According to DFT-r2SCAN, VFeAu [I4mm] has an interband part of Im ε(ω) at a photon energy of 0.5 eV of 24, an interband part of Im ε(ω) at a photon energy of 0.75 eV of 29, an interband part of Im ε(ω) at a photon energy of 1 eV of 30, an interband part of Im ε(ω) at a photon energy of 1.25 eV of 32, an interband part of Im ε(ω) at a photon energy of 1.5 eV of 26 and an interband part of Im ε(ω) at a photon energy of 2 eV of 28.